Ga-Zn-O in the amorphous phase (Ga:Zn at. ratio 2:1), Zn atom (bonded to 3 O; 3.89 Å from the defect) at an O vacancy holding two H (charge +2; as one H on metal and a hydroxyl; the missing O was bonded to 2 Ga and 1 Zn; nearest metals Ga at 1.8 Å, Ga at 1.9 Å, Zn at 3.2 Å, Ga at 3.4 Å and Ga at 3.5 Å) by DFT (r2SCAN) (remark: such values missed their lab check; a learned potential made the glass) -> ⁶⁷Zn C_Q 43.9 MHz, η_Q 0.32
Ga-Zn-O in the amorphous phase (Ga:Zn at. ratio 1:1), Zn atom (bonded to 4 O at 1.90 to 2.04 Å), no defects, quench #4 by LAK on r2SCAN geometries (remark: such values missed their lab check; a learned potential made the glass) -> ⁶⁷Zn C_Q 23.8 MHz
Ga-Zn-O in the amorphous phase (Ga:Zn at. ratio 1:5), Zn atom (bonded to 4 O; 2.58 Å from the defect) at interstitial H (charge -1; as a hydroxyl; nearest metals Zn at 2.5 Å, Zn at 2.5 Å, Zn at 2.6 Å, Zn at 2.6 Å and Zn at 2.9 Å) by DFT (r2SCAN) (remark: such values missed their lab check; a learned potential made the glass; it may ionize in a larger cell; metals trap two of the electrons, and in HSE06 such forms are almost never as stable as charge +1; includes a lasting rearrangement of the glass; the sign means little, as η is near 1) -> ⁶⁷Zn C_Q -20.9 MHz, η_Q 0.90
Ga-Zn-O in the amorphous phase (Ga:Zn at. ratio 5:1), Zn atom (bonded to 4 O; 3.65 Å from the defect) at interstitial H (charge +1; as a hydroxyl; nearest metals Ga at 2.5 Å, Ga at 2.6 Å, Ga at 3.1 Å, Ga at 3.4 Å and Ga at 3.5 Å) by DFT (r2SCAN) (remark: such values missed their lab check; a learned potential made the glass) -> ⁶⁷Zn C_Q 30.9 MHz, η_Q 0.24
amorphous oxide with a metal composition of In:Ga:Zn = 5:1:3, Zn atom (bonded to 4 O; 3.86 Å from the defect) at an O vacancy holding two H (charge 0; as two H on metals; the missing O was bonded to 2 In, 1 Ga and 1 Zn; nearest metals Zn at 2.1 Å, Ga at 2.1 Å, In at 2.2 Å, In at 2.3 Å and In at 3.4 Å) by DFT (r2SCAN) (remark: such values missed their lab check; a learned potential made the glass) -> ⁶⁷Zn C_Q -23.6 MHz, η_Q 0.68
amorphous oxide with a metal composition of In:Ga:Zn = 1:2:1, Zn atom (bonded to 4 O; 2.09 Å from the defect) at an O vacancy (charge +2; the missing O was bonded to 1 In, 1 Ga and 1 Zn; nearest metals Ga at 1.9 Å, Zn at 2.1 Å, In at 3.0 Å, In at 3.1 Å and In at 3.4 Å) by DFT (r2SCAN) (remark: such values missed their lab check; a learned potential made the glass; the structure isn't a minimum in HSE06; includes a lasting rearrangement of the glass) -> ⁶⁷Zn C_Q 33.9 MHz, η_Q 0.66
In-Zn-O in the amorphous phase (In:Zn at. ratio 5:1), Zn atom (bonded to 4 O; 3.00 Å from the defect) at an O vacancy holding two H (charge 0; as two H on metals; the missing O was bonded to 3 In; nearest metals In at 2.0 Å, In at 2.1 Å, In at 2.2 Å, In at 3.3 Å and Zn at 3.3 Å) by LAK on r2SCAN geometries (remark: such values missed their lab check; a learned potential made the glass) -> ⁶⁷Zn C_Q -13.0 MHz
Ga-Zn-O in the amorphous phase (Ga:Zn at. ratio 1:2), Zn atom (bonded to 4 O; 3.94 Å from the defect) at an O vacancy (charge 0; the missing O was bonded to 3 Ga and 1 Zn; nearest metals Ga at 1.6 Å, Ga at 1.7 Å, Ga at 2.1 Å, Zn at 2.4 Å and Ga at 3.1 Å) by HSE06 on r2SCAN geometries (remark: such values missed their lab check; a learned potential made the glass) -> ⁶⁷Zn C_Q 23.5 MHz
amorphous oxide with a metal composition of In:Ga:Zn = 2:1:3, Zn atom (bonded to 4 O at 1.95 to 2.21 Å), no defects, quench #6 by LAK on r2SCAN geometries (remark: such values missed their lab check; a learned potential made the glass) -> ⁶⁷Zn C_Q 29.7 MHz
amorphous oxide with a metal composition of In:Ga:Zn = 1:3:6, Zn atom (bonded to 4 O; 3.11 Å from the defect) at an O vacancy holding one H (charge -1; as H on metal; the missing O was bonded to 3 In and 1 Zn; nearest metals In at 2.1 Å, Zn at 2.3 Å, In at 2.4 Å, In at 2.4 Å and In at 3.1 Å) by DFT (r2SCAN) (remark: such values missed their lab check; a learned potential made the glass; it may ionize in a larger cell; metals trap two of the electrons, and in HSE06 such forms are almost never as stable as charge +1) -> ⁶⁷Zn C_Q 23.0 MHz, η_Q 0.08
amorphous In-Ga-Zn oxide (In:Ga:Zn = 2:3:1), Zn atom (bonded to 5 O; 3.50 Å from the defect) at interstitial H (charge -1; as H on metal; nearest metals Ga at 1.6 Å, Ga at 2.3 Å, Ga at 2.5 Å, Ga at 2.7 Å and Ga at 3.0 Å) by LAK on r2SCAN geometries (remark: such values missed their lab check; a learned potential made the glass; usually not the lowest form at this charge) -> ⁶⁷Zn C_Q -24.3 MHz
amorphous oxide with a metal composition of In:Ga:Zn = 1:1:2, Zn atom (bonded to 4 O; 3.31 Å from the defect) at an O vacancy with one H 3.4 Å away (charge -1; as H on metal; the missing O was bonded to 1 Ga and 3 Zn; the metals nearest to the vacant site are Zn at 1.5 Å, Ga at 1.6 Å, Zn at 2.8 Å, Zn at 3.3 Å and Zn at 3.4 Å) by DFT (r2SCAN) (remark: such values missed their lab check; a learned potential made the glass; metals trap two of the electrons, and in HSE06 such forms are almost never as stable as charge +1) -> ⁶⁷Zn C_Q 22.7 MHz, η_Q 0.66
amorphous In-Zn oxide (In:Zn = 1:2), Zn atom (neighbours O at 1.95, 2.03, 2.03 and 2.09 Å; nearest metal Zn at 2.86 Å; 3.27 Å from the defect) at an O vacancy (charge +2; the missing O was bonded to 1 In and 3 Zn; nearest metals Zn at 1.6 Å, Zn at 2.2 Å, Zn at 2.2 Å, In at 3.2 Å and In at 3.3 Å) by DFT (r2SCAN) (remark: such values missed their lab check; a learned potential made the glass; includes a lasting rearrangement of the glass) -> ⁶⁷Zn C_Q -11.9 MHz, η_Q 0.80
low-density amorphous InGaZnO4 (5.53 g/cm³), Zn atom (bonded to 4 O; 3.34 Å from the defect) at interstitial H (charge -1; as H on metal; nearest metals Ga at 1.5 Å, Ga at 2.7 Å, Ga at 2.8 Å, Ga at 3.2 Å and Zn at 3.3 Å) by HSE06 on r2SCAN geometries (remark: such values missed their lab check; a learned potential made the glass; usually not the lowest form at this charge; includes a lasting rearrangement of the glass) -> ⁶⁷Zn C_Q -20.8 MHz
amorphous oxide with a metal composition of In:Ga:Zn = 2:1:2, Zn atom (bonded to 4 O; 3.24 Å from the defect) at interstitial H (charge -1; as H on metal; nearest metals Zn at 1.7 Å, Ga at 2.0 Å, Zn at 2.0 Å, Ga at 3.1 Å and Zn at 3.2 Å) by LAK on r2SCAN geometries (remark: such values missed their lab check; a learned potential made the glass; usually not the lowest form at this charge) -> ⁶⁷Zn C_Q -18.6 MHz
amorphous In-Zn oxide (In:Zn = 1:5), Zn atom (bonded to 4 O; 3.67 Å from the defect) at interstitial H (charge -1; as H on metal; nearest metals Zn at 1.6 Å, Zn at 1.6 Å, Zn at 2.6 Å, Zn at 2.7 Å and Zn at 2.9 Å) by DFT (r2SCAN) (remark: such values missed their lab check; a learned potential made the glass; the structure isn't a minimum in HSE06; usually not the lowest form at this charge; includes a lasting rearrangement of the glass) -> ⁶⁷Zn C_Q 30.8 MHz, η_Q 0.38
amorphous In-Zn oxide (In:Zn = 2:1), Zn atom (bonded to 5 O at 1.97 to 2.19 Å), defect-free, quenched sample 5 by r2SCAN with semicore states (remark: such values missed their lab check; a learned potential made the glass; the sign means little, as η is near 1) -> ⁶⁷Zn C_Q 15.0 MHz
amorphous oxide with a metal composition of In:Ga:Zn = 3:1:1, Zn atom (bonded to 6 O; 3.62 Å from the defect) at an O vacancy (charge 0; the missing O was bonded to 2 In and 2 Zn; nearest metals Zn at 1.4 Å, Zn at 1.5 Å, In at 2.4 Å, In at 2.6 Å and Zn at 3.6 Å) by HSE06 on r2SCAN geometries (remark: such values missed their lab check; a learned potential made the glass; the sign means little, as η is near 1) -> ⁶⁷Zn C_Q 16.4 MHz
amorphous oxide with a metal composition of In:Ga:Zn = 1:3:2, Zn atom (bonded to 4 O; to 3 O without the defect; 3.36 Å from the defect) at interstitial H (charge +1; as a hydroxyl; nearest metals Ga at 2.4 Å, Zn at 2.6 Å, Ga at 2.7 Å, Ga at 2.9 Å and Zn at 3.0 Å) by HSE06 on r2SCAN geometries (remark: such values missed their lab check; a learned potential made the glass) -> ⁶⁷Zn C_Q -37.9 MHz
amorphous oxide with a metal composition of In:Ga:Zn = 1:4:1, Zn atom (bonded to 4 O at 1.92 to 2.08 Å), no defects, quench #6 by r2SCAN with semicore states (remark: such values missed their lab check; a learned potential made the glass) -> ⁶⁷Zn C_Q -24.0 MHz
amorphous oxide with a metal composition of In:Ga:Zn = 1:1:4, Zn atom (neighbours O at 1.92, 1.93, 1.97 and 1.99 Å; nearest metal Ga at 3.14 Å; 2.4 Å from the defect) at interstitial H (charge +1; as a hydroxyl; nearest metals Zn at 2.4 Å, Ga at 2.4 Å, Zn at 2.6 Å, In at 2.7 Å and Ga at 3.3 Å) by HSE06 on r2SCAN geometries (remark: such values missed their lab check; a learned potential made the glass; includes a lasting rearrangement of the glass) -> ⁶⁷Zn C_Q -10.1 MHz, η_Q 0.21
In-Zn-O in the amorphous phase (In:Zn at. ratio 1:1), Zn atom (bonded to 3 O; 3.58 Å from the defect) at an O vacancy holding one H (charge +1; as H on metal; the missing O was bonded to 1 In and 2 Zn; nearest metals Zn at 1.8 Å, In at 2.1 Å, Zn at 2.4 Å, Zn at 3.4 Å and Zn at 3.5 Å) by DFT (r2SCAN) (remark: such values missed their lab check; a learned potential made the glass; the structure isn't a minimum in HSE06) -> ⁶⁷Zn C_Q 50.6 MHz, η_Q 0.19